Compound  Space group  Case  Method  Remark  Result  measured
Mg3Pd2In  P4/mmm  -  MACE-MPA-0 (machine-learned potential)  -  wavenumber of the lowest-lying optical phonon at the Brillouin zone centre (negative if imaginary) 61.94 cm-1  -
PbY₂Te₄(001) surface  C2/m  6.8 Å film  HSE12+SOC  -  computed electronic band gap 0.70 eV  -
cubic barium disilicide  -  neutral Ba vacancy, 48-atom cell, Ba-rich  r²SCAN+SOC  doubtful: it includes the strain energy of another functional's geometry  E_f 3.11 eV  -
lanthanum lutetium oxide (LaLuO₃)  P6₃/mmc  neutral Lu vacancy, 30-atom cell  r²SCAN  -  average nearest-neighbor outward relaxation at the defect site 0.147 Å; maximum host-atom displacement 0.234 Å  -
V₂ZrHfS₈  C2/m  2D sheet, 2 layers  r²SCAN  -  electron affinity 6.13 eV  -
stannite-type copper zinc germanium selenide  -  Ti on the Cu site, 1 in 8  HSE06  doubtful: the moment doesn't fit the electron count, so bands are partly filled on this k-mesh  computed largest energy gap near the Fermi level 0.304 eV; computed energy of the lowest unoccupied state relative to the highest occupied state 0.000 eV; total spin moment m_s of the cell 2.25 Bohr magnetons; maximum spin magnetic moment on a single atom 1.448 Bohr magnetons  undoped Cu2ZnGeSe4 (tetragonal): band gap = 1.63 eV
CrSrF₆(112̄0) surface  R3̄m  10.7 Å film  vdW-DF2  doubtful: it includes the strain energy of another functional's geometry  surface energy σ 0.29 J m⁻²  -
GaAuZr₄N₂(112̄0) surface  P6̄m2  8.1 Å film  PET-OMAD-S (machine-learned potential)  -  surface energy σ 1.82 J m⁻²  -
NiPtY₂C  P4/mmm  Au on the Ni site, 1 in 6  PBEsol  -  energy of substitution 0.90 eV  -
Sr₄GeTeI₂  P2/m  neutral I vacancy (site 1 of 2), 32-atom cell  HSE06  -  computed largest energy gap near the Fermi level 0.373 eV; computed energy of the lowest unoccupied state relative to the highest occupied state 0.373 eV; total spin moment m_s of the cell 1 Bohr magnetons; maximum spin magnetic moment on a single atom 0.012 Bohr magnetons  -
GaZrSc₂N  P4/mmm  neutral Sc vacancy, 30-atom cell, from the pure elements  mBEEF  doubtful: it includes the strain energy of another functional's geometry  E_f 1.52 eV  -
Ba4PtO6  R-3c  neutral Ba interstitial, 44-atom cell  evGW@r²SCAN  -  computed largest energy gap near the Fermi level 2.839 eV; computed energy of the lowest unoccupied state relative to the highest occupied state 2.839 eV  -
RuMgO₄(001) surface  P2/c  7.6 Å film  HSE06  doubtful  computed electronic band gap 0.96 eV  -
copper(II) tantalate (CuTa₂O₆)  P1̄  (100) surface, 14.6 Å film  PBEsol  not the ground state  electron affinity 5.44 eV  -
Ga₂In₅AsSb₆  Cm  neutral Ga vacancy (next to 1 As and 3 Sb), 42-atom cell  r²SCAN  -  maximum spin magnetic moment on a single atom 0.186 Bohr magnetons  -
Al₃GaInP₅  P1  neutral Al vacancy (site 2 of 3), 40-atom cell  MGGAC  -  total spin moment m_s of the cell 2.995 Bohr magnetons; maximum spin magnetic moment on a single atom 0.326 Bohr magnetons  -
VTa₂TiSi₈  C2  neutral Si vacancy (next to 4 Si, 2 Ta, 1 Ti and 1 V), 36-atom cell  r²SCAN  -  D(E) averaged from about 0.4 eV below to about 0.4 eV above E_F 0.402 states/eV per atom  -
AlAu₂Ti₅(100) surface  I4/mmm  10.0 Å film  r²SCAN  -  mean nearest-neighbour (NN) spacing 2.769 Å; film thickness (nucleus to nucleus) 8.014 Å; smallest interatomic separation 2.695 Å  -
ZnNi₂Y₃(101) surface  P4/mmm  9.7 Å film  PBEsol  -  work function φ 3.56 eV  -
FeRbCs₂F₆  Fm3̄m  neutral interstitial Li, 30-atom cell  r²SCAN  -  maximum host-atom displacement 0.992 Å  -
Nb₉Ta₂  C2/m  neutral Nb vacancy (site 3 of 5), 33-atom cell, Nb-rich  HSE06  doubtful: it includes the strain energy of another functional's geometry  E_f 3.12 eV  -
Ba₅As₂  C2/c  -  r²SCAN+D3(BJ)  -  formation energy -0.91 eV atom⁻¹  -
Heusler CuNi₂Sb  -  neutral Cu vacancy, 32-atom cell  PBEsol  -  D(E) averaged from about 0.4 eV below to about 0.4 eV above E_F 0.551 states/eV per atom  -
InTi₄C₂P  P6̄m2  -  r²SCAN  -  a-axis lattice constant 3.159 Å; cell parameter along the c axis 12.80 Å; ρ 5.421 g/cm^3; mean nearest-neighbour (NN) spacing 2.296 Å; smallest interatomic separation 2.120 Å  -